cubic SrCa7O8 (No. 225)
functional: r2SCAN+rVV10
self-trapping energy EST of a hole: 0.33 eV
hole polaron level depth (ε_pol − E_VBM): 1.05 eV